{"formula": "La2 Pd6 Si1(011) surface", "sg": "Immm", "xc": "RPBE", "remark": "on (011), C next to Pd, O to La and Pd", "dissociative chemisorption energy of CO2 with fragments on neighbouring sites at the RPBE level [eV]": 0.64}
{"formula": "MnSnSb2", "sg": "I-42d", "case": "(110) surface", "xc": "RPBE", "remark": "on (110), C nearest to Sb, O to Mn and Sb", "dissociative chemisorption energy of CO2 with fragments on neighbouring sites at the RPBE level [eV]": 1.29}
{"formula": "In1 Na2 Pd1 Pt1(001) surface", "sg": "P2/m", "xc": "RPBE", "remark": "on (001), C next to Pt, O to In, Na and Pd", "dissociative chemisorption energy of CO2 with fragments on neighbouring sites at the RPBE level [eV]": 0.24}